Zn₈S₃Se₄Te (space group #6) was studied in DFT (r2SCAN), where its a-axis lattice constant equals 6.868 Å, its b lattice parameter equals 3.972 Å and its unit-cell edge length c equals 13.04 Å. IrNiCu₂ (space group #99) was studied in DFT (PBEsol), where its Debye temperature from elastic constants equals 382.8 K. Within DFT (r2SCAN), Sc6InS4 (space group P21/m) is found to have an a-axis lattice constant of 3.689 Å, a b lattice parameter of 18.88 Å and a unit-cell edge length c of 6.420 Å. Within DFT (r2SCAN), Mg incorporated on the Al sublattice (Mg_{Al}) (site 1 of 2) in D022 tantalum trialuminide (space group #139) (1 of 27 replaced) is found to have a substitution energy E_sub of 0.9 eV.